Calculated properties

According to r2SCAN, a (101)-oriented surface of tetragonal double perovskite Sr2ZnWO6 (remark: may be polar) has an E_surf of 1.71 J m-2. At the r2SCAN level, a (100)-oriented surface of HfCrCo (space group Amm2) shows an E_surf of 2.44 J m-2. At the r2SCAN level, a (112)-oriented surface of LaRhC2 (space group P41) shows an E_surf of 1.19 J m-2. At the r2SCAN level, a (010)-oriented surface of Ag5GeO4 (space group P21/c) shows an E_surf of 0.56 J m-2. According to r2SCAN, a (110)-oriented surface of MgPdTe (space group F-43m) has an E_surf of 0.66 J m-2. At the r2SCAN+rVV10 level, the (201) surface of Bi2In4S9 (space group P21/m) (remark: perhaps lowered by a distortion) shows an E_surf of 0.53 J m-2. According to r2SCAN, a (311)-oriented surface of rock-salt InSe has an E_surf of 0.18 J m-2. According to r2SCAN+rVV10, the (001) surface of ZnGaSnSb3 (space group Imm2) has an E_surf of 0.63 J m-2.